* ilmenite-type MnNaCl$_{3}$: HSE06 lattice parameter a 6.628 Å, lattice parameter c 18.74 Å, mass density 2.575 g/cm3, average nearest-neighbour interatomic distance 2.575 Å [measured: a = 6.591, c = 18.627 Å (ilmenite type, single crystal, single-crystal X-ray diffraction), density = 2.62 g/cm³ (ilmenite type, 293 K, immersion in toluene)]
* rhombohedral Zn$_{2}$HgBeS$_{4}$ [R3m, rhombohedral]: r²SCAN lattice parameter a 3.784 Å, lattice parameter c 38.05 Å, mass density 4.948 g/cm3, average nearest-neighbour interatomic distance 2.266 Å
* monoclinic K$_{4}$H$_{2}$ClBr [P2/m, monoclinic]: r²SCAN lattice parameter a 7.462 Å, b 4.306 Å, lattice parameter c 7.516 Å, mass density 1.995 g/cm3, average nearest-neighbour interatomic distance 2.987 Å, angle β between the conventional lattice vectors a and c 109.3 deg
* orthorhombic PdSe$_{2}$F [C222$_{1}$, orthorhombic]: r²SCAN lattice parameter a 6.556 Å, b 7.825 Å, lattice parameter c 5.947 Å, mass density 6.169 g/cm3, average nearest-neighbour interatomic distance 2.230 Å, smallest first-neighbour distance of selenium 2.264 Å
* MgHfPd2 [Fm-3m]: r²SCAN lattice parameter a 6.477 Å, mass density 10.16 g/cm3, average nearest-neighbour interatomic distance 2.805 Å
* orthorhombic Ni$_{2}$Nb [Immm, orthorhombic]: r²SCAN lattice parameter a 2.804 Å, b 3.489 Å, lattice parameter c 7.878 Å, mass density 9.063 g/cm3, average nearest-neighbour interatomic distance 2.571 Å, smallest first-neighbour distance of nickel 2.561 Å
* tetragonal BaNaSF [P4/nmm, tetragonal]: r²SCAN lattice parameter a 4.317 Å, lattice parameter c 9.683 Å, mass density 3.889 g/cm3, average nearest-neighbour interatomic distance 2.701 Å
* tetragonal Al$_{2}$MgSe$_{4}$ [I$\bar{4}$2m, tetragonal]: r²SCAN lattice parameter a 5.459 Å, lattice parameter c 11.85 Å, mass density 3.706 g/cm3, average nearest-neighbour interatomic distance 2.432 Å
* tetragonal Ga$_{3}$Y$_{6}$Mg$_{2}$Si [I4mm, tetragonal], (001) biaxial strain, ε = -2.4%: r²SCAN lattice parameter a 5.015 Å, lattice parameter c 22.57 Å, mass density 4.794 g/cm3, average nearest-neighbour interatomic distance 3.082 Å, smallest first-neighbour distance of yttrium 3.027 Å, distance from yttrium to the furthest atom in its first coordination sphere 3.606 Å
* monoclinic GaCl [C2/m, monoclinic]: HSE06+D3 lattice parameter a 8.689 Å, b 4.628 Å, lattice parameter c 6.289 Å, mass density 3.042 g/cm3, average nearest-neighbour interatomic distance 2.406 Å, angle β between the conventional lattice vectors a and c 114.8 deg
* Ti2W [I4/mmm], -1.5% biaxial strain in the (001) plane: r²SCAN lattice parameter a 3.175 Å, lattice parameter c 9.748 Å, mass density 9.450 g/cm3, average nearest-neighbour interatomic distance 2.692 Å, smallest first-neighbour distance of titanium 2.692 Å, distance from titanium to the furthest atom in its first coordination sphere 3.388 Å
* orthorhombic Ga$_{2}$AlInAs$_{4}$ [Amm2, orthorhombic]: HSE06 lattice parameter a 4.092 Å, b 8.184 Å, lattice parameter c 11.60 Å, mass density 4.968 g/cm3, average nearest-neighbour interatomic distance 2.480 Å
* AlGaIn2Sb4 [No. 38]: r²SCAN lattice parameter a 4.489 Å, b 8.973 Å, lattice parameter c 12.73 Å, mass density 5.268 g/cm3, average nearest-neighbour interatomic distance 2.718 Å
* SrPdP [P63/mmc]: r²SCAN lattice parameter a 4.134 Å, lattice parameter c 8.936 Å, mass density 5.652 g/cm3, average nearest-neighbour interatomic distance 2.681 Å
* PrNiB2 [Amm2]: GGA-PBEsol lattice parameter a 3.832 Å, b 4.920 Å, lattice parameter c 5.824 Å, mass density 6.692 g/cm3, average nearest-neighbour interatomic distance 1.978 Å
* cubic MoBaO$_{3}$: r²SCAN lattice parameter a 4.038 Å, mass density 7.092 g/cm3, average nearest-neighbour interatomic distance 2.186 Å, mean Ba–neighbor distance (12 nearest neighbors) 2.856 Å [measured: a = 4.04 Å (perovskite type), density = 7.079 g/cm³ (perovskite type, X-ray cell volume)]
* cubic TiZrBa$_{2}$O$_{6}$ [Fm$\bar{3}$m, cubic]: r²SCAN lattice parameter a 8.190 Å, mass density 6.162 g/cm3, average nearest-neighbour interatomic distance 2.181 Å
* monoclinic ordered Sc$_{0.5}$In$_{0.5}$N [C2/m, monoclinic], +1.2% uniaxial strain parallel to [001]: r²SCAN lattice parameter a 10.73 Å, b 3.242 Å, lattice parameter c 5.671 Å, mass density 6.405 g/cm3, average nearest-neighbour interatomic distance 2.271 Å, smallest first-neighbour distance of nitrogen 2.245 Å
* rhombohedral ZnCd$_{2}$MgO$_{4}$ [R3m, rhombohedral]: r²SCAN lattice parameter a 3.368 Å, lattice parameter c 34.05 Å, mass density 5.637 g/cm3, average nearest-neighbour interatomic distance 2.039 Å
* orthorhombic Al$_{2}$GaN$_{3}$ [Immm, orthorhombic], (010) biaxial strain, ε = -0.75%: r²SCAN lattice parameter a 2.878 Å, b 4.129 Å, lattice parameter c 8.640 Å, mass density 5.360 g/cm3, average nearest-neighbour interatomic distance 2.016 Å, smallest first-neighbour distance of gallium 2.064 Å
* rhombohedral Al$_{5}$In$_{2}$P$_{3}$As$_{4}$ [R3m, rhombohedral], -1.5% uniaxial strain parallel to [0001]: r²SCAN lattice parameter a 4.053 Å, lattice parameter c 68.28 Å, mass density 3.882 g/cm3, average nearest-neighbour interatomic distance 2.430 Å, smallest first-neighbour distance of aluminum 2.341 Å, distance from aluminum to the furthest atom in its first coordination sphere 2.468 Å
* Ba2HgO2Br2 [C2/m]: HSE06 lattice parameter a 12.19 Å, b 4.294 Å, lattice parameter c 8.415 Å, mass density 5.904 g/cm3, average nearest-neighbour interatomic distance 2.577 Å, angle β between the conventional lattice vectors a and c 121.6 deg
* orthorhombic VRb$_{2}$Cl$_{3}$F [Immm, orthorhombic], +2.4% uniaxial strain parallel to [001]: HSE06 (remark: not the ground state) lattice parameter a 4.215 Å, b 5.091 Å, lattice parameter c 17.10 Å, mass density 3.143 g/cm3, average nearest-neighbour interatomic distance 2.626 Å, smallest first-neighbour distance of fluorine 2.107 Å
* rhombohedral In$_{4}$BP$_{4}$Sb [R3m, rhombohedral], pressure: 3 GPa: r²SCAN lattice parameter a 4.029 Å, lattice parameter c 50.56 Å, mass density 5.016 g/cm3, average nearest-neighbour interatomic distance 2.434 Å, ⟨d⟩ from the In site to its 4 NNs 2.537 Å